Computed values

HSE06 gives Ag2Pb3Se4 (No. 166) a calculated Eg (direct) of 0.96 eV and a calculated Eg (with SOC) of 0.56 eV.
r²SCAN predicts that SrCaSi2N4 (Pc) has a calculated Eg (direct) of 4.14 eV.
HSE06 gives Zn3SnO2N2 (No. 6) a calculated Eg (direct) of 1.02 eV.
HSE06 predicts that NaLi5(CO3)3 (No. 5) has a calculated Eg (direct) of 6.60 eV, a mass per unit volume of 2.09 g/cm3 and an energy relative to competing phases of 20 meV/atom.
HSE06 gives Li2Be2O3 (I213) a calculated Eg (direct) of 6.74 eV and a mass per unit volume of 2.07 g/cm3.
HSE06 predicts that BaXeF8 (P422) has a calculated Eg (direct) of 4.72 eV, a calculated Eg (with SOC) of 4.40 eV, a mass per unit volume of 4.66 g/cm3 and an energy relative to competing phases of 24 meV/atom.
r²SCAN gives Pb2TeO6 (No. 149) a calculated Eg (direct) of 2.02 eV.
HSE06 gives Cs3MgCl5 (No. 140) a calculated Eg (direct) of 5.99 eV.
HSE06 gives V4WO13 (No. 25) a calculated Eg (direct) of 3.06 eV.
HSE06 gives Mg2GeTeBr4 (No. 156) a calculated Eg (direct) of 2.04 eV.
HSE06 gives Na2TeI6 (No. 163) a calculated Eg (direct) of 2.69 eV.
r2SCANh predicts that Y(IO3)2Cl (No. 187) has a calculated Eg (direct) of 3.73 eV, a mass per unit volume of 2.45 g/cm3 and an energy relative to competing phases of 162 meV/atom.
r2SCAN+D4 predicts that (SBrF2)(AsF6) (P21) has a calculated Eg (direct) of 4.80 eV.
r2SCAN+rVV10 gives BeHPO4·5H2O (No. 1) a calculated Eg (direct) of 5.88 eV.
HSE06 gives TlBiO2 (No. 81) a calculated Eg (direct) of 2.75 eV.
r2SCANh gives Ba2Sr2Nb2O9 (No. 164) a calculated Eg (direct) of 4.35 eV, a mass per unit volume of 5.63 g/cm3 and an energy relative to competing phases of 26 meV/atom.